First-principles data

Q: What does PBEsol give for MnFeCo2Ni4 (Pmm2) (+2.25% biaxial strain in the (001) plane)?
A: The lattice parameter along the a axis is 3.555 Å, the b-axis lattice constant is 3.570 Å, the cell parameter along the c axis is 6.815 Å, the crystal density is 8.898 g cm⁻³, the average nearest-neighbor distance is 2.449 Å and the distance from nickel to the closest atom in its first coordination shell is 2.431 Å.

Q: What does PBE+D3(BJ) give for monoclinic Mo₄SSeTe₆ (Pm)?
A: The theoretical bandgap energy is 0.33 eV.

Q: What does r2SCAN give for BaCaW$_2$O$_8$ (I$\bar{4}$) (at 5 GPa) (remark: doubtful)?
A: The direction-averaged hole mass m$_h$ (harmonic mean) is 1.919 mₑ.

Q: What does PBE give for Ti$_2$V$_2$Si$_3$Ge (Pmm2) (+1.5% uniaxial strain along [001])?
A: The N(E) within ~0.2 eV of E$_F$ is 0.659 states/eV per atom.

Q: What does PBE give for HgZnSSe (R3m)?
A: The K$_0$ is 52 GPa.

Task: estimate the BLYP result for BaSrZr$_2$O$_6$ (P4/mmm) (+3% biaxial strain in the (001) plane, other dimensions held).
Answer: theoretical minimum direct energy gap 3.431 eV

Task: estimate the WC result for Nb$_2$CAs MAX phase (+2.4% biaxial strain in the (0001) plane, other dimensions held).
Answer: N(E) within ~0.2 eV of E$_F$ 0.345 states/eV per atom

Q: What does PBEsol give for Zn$_3$S$_2$Te (P3m1)?
A: The modulus of rigidity (Hill average) is 29.67 GPa, the Young's modulus (Voigt–Reuss–Hill average) is 77.39 GPa, the elastic modulus C$_{11}$ is 112.1 GPa, the elastic modulus C$_{12}$ is 43.78 GPa and the elastic modulus C$_{13}$ is 39.38 GPa.